Within DFT-PBEsol, the Ca-Cu-Zn compound CaCu₄Zn₂ in I4/mmm is found to have a bulk modulus K of 99 GPa.
the rubidium potassium zinc phosphide RbK₃ZnP₂ in R3m was studied in DFT-PBEsol, where its bulk modulus K equals 18 GPa.